DFT results

monoclinic Fe6NiGe (#12) by r²SCAN with spin–orbit coupling -> magnetic anisotropy constant 0.56 MJ/m³, magnetic anisotropy energy 0.047 meV per magnetic atom, magnetic anisotropy field 0.67 T, magnetic hardness parameter 0.40, bound on the energy product 761 kJ/m³, spin magnetisation 2.10 T